Calculated properties

With r2SCAN on HSE06 geometries, we obtain for Al-site C paired with Al-site Mg in α-Al2O3 (charge +2, spin 1, about C1 symmetry, nucleus: O with 3 Al at 1.86 to 2.06 Å, 2.75 Å from the atom with the most spin) a ¹⁷O nuclear quadrupole coupling e²Qq/h of -10.5 MHz and a net unpaired spin inside the atomic Voronoi polyhedron of 0.669 electrons.
With DFT-r2SCAN, we obtain for an O atom (bonded to 1 In, 1 Ga and 1 Zn; 3.61 Å from the defect) at an O vacancy (charge +2; the missing O was bonded to 4 Zn; nearest metals Zn at 1.9 Å, Zn at 2.2 Å, Zn at 2.4 Å, Zn at 2.7 Å and Zn at 2.9 Å) in amorphous indium gallium zinc oxide with an atomic ratio of In:Ga:Zn = 1:1:2 (remark: such values missed their lab check; a learned potential made the glass) a ¹⁷O quadrupole coupling constant (C_Q) of 5.85 MHz and an electric field gradient asymmetry parameter of 0.45.
With HSE06 on r2SCAN geometries, we obtain for an O atom (bonded to 2 In and 1 Ga; 3.13 Å from the defect) at an O vacancy holding one H (charge -1; as H on metal; the missing O was bonded to 2 In and 2 Ga; nearest metals Ga at 2.3 Å, In at 2.3 Å, Ga at 2.5 Å, In at 2.7 Å and Ga at 2.8 Å) in amorphous indium gallium oxide with an atomic In:Ga ratio of 1:1 (remark: such values missed their lab check; a learned potential made the glass; it may ionize in a larger cell; metals trap two of the electrons, and in HSE06 such forms are almost never as stable as charge +1) a ¹⁷O quadrupole coupling constant (C_Q) of 6.43 MHz.
With r2SCAN on r2SCAN+rVV10 geometries, we obtain for the reaction In-O + NH3 → In-NH2 + H-O of one molecule with one In-O bond in non-crystalline InGaZnO4 (for one 2.12 Å bond chosen for a low-energy transition state, attacked In bonded to 6 O, leaving O bonded to 1 Zn and 2 In at 116° and 138° to that bond) (remark: barely checked against measurements; a learned potential made the glass; other bonds change too; probably about 0.2 eV too low, to judge by coupled cluster on molecules; the search is unsure in glasses with a metal) a barrier height ΔE‡ relative to the infinitely separated molecule and glass of 1.02 eV.
With r2SCAN on PBEsol geometries, we obtain for random substitution of tungsten by niobium in W [Im-3m, no. 229] (defect-to-lattice-site ratio 12.0:100) a N(EF) of 0.34 states/(eV atom).
With LC-ωPBE, we obtain for a near-interface Ge dangling-bond defect backed by one Ge and two Si at SiO2 on relaxed Si0.25Ge0.75(001) (0.9 Å into the Si0.25Ge0.75 from interface 1, total charge 0, reaction: among the atoms of Ge• + HCl, a step that breaks Cl-H and forms Ge-H and Si-Cl) (remark: one path at one site in one model; only one step of a longer route, starting from an intermediate; not checked against measurements) an EIS relative to neutral DB + HCl(g) of 0.31 eV.
With DFT-r2SCAN, we obtain for an In atom (bonded to 6 O; 3.86 Å from the defect) at an O vacancy holding one H (charge +1; as H on metal; the missing O was bonded to 1 In and 2 Ga; nearest metals Ga at 1.9 Å, Ga at 2.2 Å, In at 2.8 Å, In at 3.4 Å and In at 3.5 Å) in amorphous indium gallium zinc oxide with an atomic ratio of In:Ga:Zn = 3:1:1 (remark: such values missed their lab check, which had only other elements; a learned potential made the glass) a quadrupole coupling constant C_Q of ¹¹⁵In of -193 MHz and an electric field gradient asymmetry parameter of 0.35.
With r2SCAN+rVV10, we obtain for an O atom (bonded to C and Hf; accepting an H bond from N; one of 4 alike) of intact adsorbed Hf(OMe)4 on β-Si3N4(0001) with 6.0 F and 6.0 NH per nm² (coverage 0.67 per nm²) (remark: at best metastable, as a reacted form is lower) a d(O–C) of 1.41 angstrom, a d(O–Hf) of 1.97 angstrom, a H-bond distance as acceptor, measured to the H on the donor N of 2.01 angstrom and a height above the topmost non-hydrogen atom of the adsorbate-free surface of 1.5 angstrom.
With DFT-PBEsol, we obtain for the tungsten impurity atom on the (0001) facet of Ru [P6_3/mmc, no. 194] (non-reconstructed (01-19) stepped surface, terraces of average width 10.5 Å bounded alternately by A and B steps, for the densely packed B step with triangular microfacets, W line density 1/(8.1 Å) along the step, atomic W adsorbed on the terrace in the fcc position) (remark: not checked against measurements; on a coarse k-mesh) an energy relative to the most stable adatom site on the terrace of 0.46 eV.
Calculations on La-site Al paired with La-site Sr in A-type La2O3 (0 charge state, S = 1/2, symmetry close to C1) with DD-PBE0 on HSE06 geometries (remark: a lower, rearranged state exists) yield a summed spin population Σρ(Al) of 0.00 electrons, a summed spin population Σρ(La) of -0.01 electrons, a summed spin population Σρ(O) of 1.01 electrons and a summed spin population Σρ(Sr) of 0.00 electrons.
Calculations on gaseous Sb(NEtMe)2(OH)⁻ (doublet, anion of: bis(ethylmethylamido)(hydroxo)antimony) with ωB97X-D3(BJ) (remark: the ion is at best metastable) yield a stockholder (Hirshfeld) charge on Sb of 0.17 e, a least positive Hirshfeld charge on one ethylmethylamido ligand of -0.44 e, a most positive Hirshfeld charge on one ethylmethylamido ligand of -0.36 e, a q_Hirshfeld(OH) of -0.36 e, a Hirshfeld spin density on Sb of 0.68 and a lowest Hirshfeld spin population on one ethylmethylamido ligand of 0.09.
Calculations on an ordered monolayer of the carboxylic acid C3H6O2 (R-COOH → RCOO* + ½ H2, R = ethyl) on Au(111) (clean surface) with BEEF-vdW on rev-vdW-DF2 geometries (remark: not checked against measurements; without the herringbone reconstruction; a small difference, which magnifies errors) yield an energy change per molecule added on taking the packing density from 3.92 to 4.58 per nm² (negative if energy is released) of -0.2 eV and an energy change per molecule added on taking the packing density from 4.58 to 5.49 per nm² (negative if energy is released) of 1.1 eV.
Calculations on HfOsP [P-62m, no. 189] with LAK (remark: not checked against measurements; the lattice has imaginary phonons at 295 K in one or more functionals) yield an a-axis ρ₀λ figure of merit in the constant-mean-free-path approximation of 29.9 ×10⁻¹⁶ Ω m², a (ρ₀λ)_c, constant mean free path of 8.56 ×10⁻¹⁶ Ω m² and an orientation-averaged ρ₀λ figure of merit in the constant-mean-free-path approximation of 16.3 ×10⁻¹⁶ Ω m².
Calculations on Si–O bond cleavage by H2O in the aluminum silicate cluster Si(OH)3-OAl(OH)2(H2O) in aqueous solution (3 additional explicit water molecules, pure water, associative mechanism) with PBE0-D3(BJ)/SMD//B3LYP-D4 (remark: this method missed its lab check; the change with temperature is unreliable; the metal has fewer neighbors than in many solids, so may react far more easily than its film; the metal may hold too few waters; forms with a further bridge, which can be much lower, were left out) yield a log10 of the per-bond transition state theory rate in s⁻¹ at 80 °C in pure H2O of 0.9 and a log10 of the per-bond transition state theory rate in s⁻¹ at 160 °C in pure H2O of 3.0.
With G0W0@ωB97X-D3(BJ)//ωB97X-D3(BJ), we obtain for gaseous PtOCl (name: chlorooxoplatinum) (remark: not checked against measurements; a ground state's spin is unsure; spin-contaminated) a negative of the energy of occupied level 13 relative to vacuum, counted from the highest, degenerate levels grouped of 14.2 eV, a negative of the energy of occupied level 14 relative to vacuum, counted from the highest, degenerate levels grouped of 15.1 eV, a negative of the energy of occupied level 15 relative to vacuum, counted from the highest, degenerate levels grouped of 15.8 eV, a negative of the energy of occupied level 16 relative to vacuum, counted from the highest, degenerate levels grouped of 16.3 eV, a negative of the energy of occupied level 17 relative to vacuum, counted from the highest, degenerate levels grouped of 16.6 eV and a negative of the energy of occupied level 18 relative to vacuum, counted from the highest, degenerate levels grouped of 25.5 eV.
With DD-RSH-CAM, we obtain for Zn-site Re in sphalerite (ZnS) a zero-phonon line for electron capture in charge state +2 of 3.05 eV, a reorganization energy for electron capture by the q = +2 defect of 0.31 eV, an average phonon energy ⟨ħω⟩ for electron trapping at a defect of charge +2 of 34 meV, a lower bound to the Huang-Rhys S factor for electron capture at a centre in charge state +2 of 9.3, a classical energy barrier to non-radiative electron capture by the defect in charge state +2 of 6.03 eV and an emission peak energy for radiative electron capture in charge state +2 of 2.74 eV.
With r2SCAN+rVV10, we obtain for wurtzite ZnO with Li on 4.17% of the cation sites and compensating vacancies on 2.08% of the O sites (0 GPa, one Zn46Li2O47 quasirandom supercell, spatially uniform +P to −P switching through P6_3/mmc) (remark: not checked against measurements) a ferroelectric switching energy barrier of 86.7 meV per formula unit, an energy of the polarization-reversed state with respect to the starting state, for a fixed dopant arrangement of 0.2 meV per formula unit and a ½ΔP on switching, c-axis component of 82.6 μC/cm².
Calculations on an O atom (bonded to 2 In and 2 Ga; to 1 In and 2 Ga without the defect; 3.24 Å from the defect) at an O vacancy (charge 0; the missing O was bonded to 2 In and 1 Ga; nearest metals Ga at 1.6 Å, In at 1.7 Å, In at 2.7 Å, In at 2.9 Å and Ga at 3.4 Å) in amorphous indium gallium oxide with an atomic In:Ga ratio of 1:2 with DFT-r2SCAN (remark: not checked against measurements; a learned potential made the glass; with the core hole its sign may differ) yield an O 1s binding energy shift in the initial-state approximation, relative to the O mean in the pristine film of 0.55 eV and an O 1s binding energy shift in the initial-state approximation, relative to the same atom without the defect of 0.11 eV.
With DFT-r2SCAN, we obtain for substitutional Cu on the Ga site at the As core of the vacancy Frank partial in GaAs [F-43m, no. 216] (b = 1/3⟨111⟩, line direction ⟨110⟩, stacking fault on (111), lowest-energy core structure found, one defect per 16.0 Å of dislocation line) (remark: this method missed its lab check in Si) an Eb to the dislocation (Eb > 0 attractive), EF at midgap, q_core = 0, q_bulk = -2 of 0.96 eV, a dislocation binding energy of the defect with charge 0, positive if attractive of 1.40 eV, a dislocation binding energy of the defect with charge -1, positive if attractive of 0.68 eV and a dislocation binding energy of the defect with charge -2, positive if attractive of 0.63 eV.
Calculations on GaN in the P63mc structure containing 6.1×10²⁰ hafnium impurities per cubic centimeter on 1.39% of the gallium lattice positions (non-SOC calculation, ordered array of neutral impurities, host at its undoped r2SCAN lattice constants) with DFT-r2SCAN (remark: the same calculation in HSE06 missed its lab check) yield a calculated doping-induced band gap change between the host-like band edges of 0.035 eV.
Calculations on one In atom on free-standing pristine monolayer 1H-MoS2, at 4% biaxial tension (adsorption site, 81-atom periodic sheet) with r2SCAN+rVV10 (remark: the spin state depends on the k-mesh) yield a HOMO energy relative to the vacuum level on the atom's side of -4.70 eV and an E_LUMO − E_vac (atom side) of -4.59 eV.
With r2SCAN molecular dynamics, we obtain for the Mo primary knock-on atom (PKA) in MoS2 (2H polytype, coordinated by 6 S, 150-atom supercell, T = 0 K, r2SCAN+rVV10 lattice parameters, recoil direction about 3° from [-1010] and 38° from the direction to a bonded neighbor, impact parameter 1.5 Å with the S atom 1.9 Å ahead) a max. KE of any other atom (E_PKA = 6.91 eV) of 1.2 eV, a max. KE of any other atom (E_PKA = 11.9 eV) of 2.6 eV, a max. KE of any other atom (E_PKA = 17.2 eV) of 4.1 eV, a max. KE of any other atom (E_PKA = 20.6 eV) of 4.5 eV, a max. KE of any other atom (E_PKA = 24.8 eV) of 4.9 eV and a max. KE of any other atom (E_PKA = 29.7 eV) of 5.9 eV.
Calculations on the ligand redistribution GaF3(g) + Ga(CH3)3(g) → Ga(CH3)F2(g) + Ga(CH3)2F(g) with ωB97X-D3(BJ) yield a r_Ga–C (new bond in product 1) of 1.93 angstrom, a MBO of the newly formed Ga–C bond in product 1 of 1.11, a Hirshfeld charge of Ga in the first product of 0.69 e, a newly formed Ga–F bond distance in product 2 of 1.78 angstrom, a Mayer bond order between the newly bonded Ga and F atoms in the second product of 0.93 and a Hirshfeld charge on Ga in the second product of 0.59 e.
With DFT-r2SCAN, we obtain for an O atom (neighbours Zn at 1.87 Å (which has 4 O), Zn at 1.91 Å (4 O), Zn at 2.01 Å (4 O), Zn at 2.02 Å (4 O)) in amorphous gallium zinc oxide with an atomic Ga:Zn ratio of 1:5 (defect-free, melt-quenched sample 6) (remark: not checked against measurements; a learned potential made the glass) an O 1s binding energy shift in the initial-state approximation, relative to the O mean in the pristine film of 0.04 eV.
Calculations on a C atom (bonded to 1 H at 1.08 Å and 3 Si at 1.86 to 1.87 Å; bonded to the added H; 3.9 Å into the 4H-SiC from the interface at the Si face (0001) of 4H-SiC) at a Si vacancy with added 3 H (charge 0; spin moment 1 μB; 3.1 Å into the 4H-SiC from the interface at the Si face (0001) of 4H-SiC) in a stack of SiO2/4H-SiC structure with polar interfaces with PBEsol ΔSCF on HSE06 geometries (remark: atoms' shifts narrowly missed their lab check; one small model of the interface) yield a carbon 1s chemical shift excluding final-state screening, referred to the average photoemission line inside the defect-free SiC (4H polytype) of -0.32 eV and a core-hole relaxation contribution to the C 1s chemical shift vs. the defect-free 4H-SiC interior average of 0.26 eV.
Calculations on the reaction In(CH3)3(g) → In(CH3)2* + CH3* (dissociative adsorption) at the two atoms of one dimer (bare As and bare As) on clean AlAs(001)-c(4×4)β (the dimer is the middle one of its block, 1.28 nm² cell) with RPBE//r2SCAN+rVV10 (remark: not checked against measurements) yield a reactant Ead (negative for exothermic adsorption) of 0.22 eV and a ΔE from the isolated reactants to the product at the lowest-energy site found of -0.30 eV.
Calculations on the reaction SiH3N(CH3)2* → SiH2N(CH3)2* + H* on Si-terminated NbSi2(10-12) precovered with 3.9 N(CH3)2 per nm² (periodic surface cell of 1.53 square nanometres) with harmonic transition-state theory on optB88-vdW//rev-vdW-DF2 (remark: the same calculation in rev-vdW-DF2 missed its lab check on clean surfaces' barriers; the layer rearranges into a higher form than its reference, and a lower one may exist; getting through the layer probably has a higher barrier; no saddle, as the path falls straight to the products; may be too fast, as any rise to the separated fragments isn't counted) yield a decadic logarithm of the reactive sticking coefficient at 300 °C in the absence of blocking by the layer of -3.3.
Calculations on the gas-phase silylation NbH3Cp2 + SiH4 → NbH3(SiH3)Cp + CpH with ωB97X-D3(BJ) yield a r_Nb–Si (new bond in product 1) of 2.50 angstrom, a MBO of the newly formed Nb–Si bond in product 1 of 0.96, a Hirshfeld charge of Nb in the first product of 0.50 e, a newly formed H–C bond distance in product 2 of 1.11 angstrom and a Mayer bond order between the newly bonded H and C atoms in the second product of 0.92.
With RPBE, we obtain for Ga at the Σ11 symmetric tilt grain boundary of bcc Mo with boundary plane (332) and tilt axis [1-10] (one impurity atom per 0.93 nm²) (remark: the same calculation in r2SCAN missed its lab check) a min E_seg vs. substitutional solute in bulk Mo (E_seg < 0: segregation favored) of -0.43 eV.
With transition-state theory on ωB97M-V//r2SCAN+rVV10, we obtain for the reaction O-GaCl2* + H2O → O-GaCl(OH)* + HCl (co-reactant's ligand exchange; following O-H* + GaCl3 → O-GaCl2* + HCl; the grafted Ga is bonded to one O and two OH of the surface) on hydroxyl-terminated β-Ga2O3(010), 5.8 terminal OH and 5.8 bridging OH per nm² (1.37 nm² simulation cell) (remark: r2SCAN+rVV10 missed its lab check on barriers; the barrier may be largely the molecule's release from another site; the saddle may be that of another motion) a decadic logarithm of the rate per available site in 1/s, from the gas phase over the barrier, at 1 Torr and 200 °C of -4.4, a decadic logarithm of the rate per available site in 1/s, from the gas phase over the barrier, at 1 Torr and 300 °C of -3.4, a decadic logarithm of the rate per available site in 1/s, from the gas phase over the barrier, at 1 Torr and 400 °C of -2.7, a log10 k (s⁻¹) for barrier crossing from the adsorbed state, 100 °C of -6.4, a log10 k (s⁻¹) for barrier crossing from the adsorbed state, 200 °C of -2.5 and a log10 k (s⁻¹) for barrier crossing from the adsorbed state, 300 °C of 0.1.
With PBE0-D3(BJ) on r2SCAN+rVV10 geometries, we obtain for the reaction Si-CH3 + CH3OH → Si-OCH3 + CH4 of one molecule with one Si-CH3 bond in organosilicate glass (SiCOH) with one methyl group to each Si (modelled as Si22C22O33H66) (at the bond with the lowest transition state found) (remark: barely checked against measurements; the glass is a bond-switching model; probably about 0.2 eV too low, to judge by coupled cluster on molecules) an Ea (from the molecule's lowest state next to the bond) of 1.86 eV.
Calculations on a B interstitial in ordered AlSb0.75As0.25 [P-43m, no. 215] (ordered alloy) with DD-RSH-CAM (remark: a lower state may be missing; a charge may not be stable; this method missed its lab check on levels) yield a free-to-bound emission linewidth at 300 K (hole capture in charge state 0) of 0.36 eV.